Calculated properties

Crystal	Case	Theory	Remark	Result
gas-phase reaction Ru(tmm)(CO)2 + SiH3NHSiH3 → RuH(N(SiH3)2)(tmm)(CO)2	second reactant: a molecular model of an imide bridge; surface modeled: silicon nitride; tmm: trimethylenemethane	ωB97X-D3(BJ)	-	q(Ru) (Hirshfeld, reactant 1) 0.34 e; length of the hydrogen–nitrogen bond that reacts in the second reactant 1.01 Å; H–N Mayer bond order in the second reactant (reacting bond) 0.91
bare Cu(111)	reaction RuO4 → RuO3* + O* at a full inhibitor layer of trichloro(propyl)silane (bound by Si(nPr)Cl3 → SiC3H7Cl2* + Cl*; 2.0 per nm²), less one molecule per cell,, 1.48 nm² cell, gas at 10 Pa	transition-state theory on rev-vdW-DF2//r2SCAN+rVV10	not checked against measurements; its electronic state is in doubt; the inhibitors move aside, over an unknown barrier; with estimated vibrations	Arrhenius E_a of the reaction from the adsorbed state at 250 °C 0.75 eV; log10[k(250 °C)/s⁻¹] for the adsorbed precursor state reacting 5.9; log10 k_r (reverse reaction, k_r in s⁻¹) at 250 °C 10.6; log10 of forward reaction events per site per second at 250 °C, disregarding the reverse reaction 4.2
amorphous SiO₂ (4.1 OH/nm²)	etch step (*O)3SiF + HF(g) → (*O)2SiF2 + *OH (HF breaking the Si-O back bond, with a neighbouring group of the surface as the proton's relay), one Si at the site coordinated before the step to F at 1.58 Å and O at 1.60, 1.61 and 1.63 Å, 1.45 nm² simulation cell	RPBE//r2SCAN+rVV10	r2SCAN+rVV10 missed its lab check on barriers; one patch of a glass that a learned potential made; one site of one small amorphous model; the reference surface relaxed to a lower form; the surface is metastable, as it has a lower form	activation energy from the adsorbed state 0.97 eV; transition-state energy relative to the separated reactants 0.80 eV; reverse barrier 2.17 eV
the gas-phase dissociative electron attachment e⁻ + MoOCl(OiPr) → MoCl(OiPr)⁻ + O	-	PBE0-D3(BJ)//ωB97X-D3(BJ)	not checked against measurements	thermochemical threshold at 0 K 5.06 eV